First-principles data

Task: estimate the r²SCAN+rVV10 result for P (phosphorus) (Cmce) (black phosphorus structure, a < c < b, uniaxial tension along [100], other stresses relaxed) (remark: past the first instability in r2SCAN+rVV10).
Answer: d_min(P–P) at peak stress (neighbor pairs of the unstrained lattice) 2.2 Å and length of the longest original P–P bond at the stress maximum 2.43 Å